DFT results

[DFT (PBEsol)] Mn6CoNi3 (P4mm, tetragonal) (remark: doubtful): density ρ = 9.020 g/cm3, average nearest-neighbor distance = 2.429 Å, a-axis lattice constant = 2.430 Å, c-axis lattice parameter = 17.60 Å, average distance from the Mn site to its 12 nearest neighbors = 2.447 Å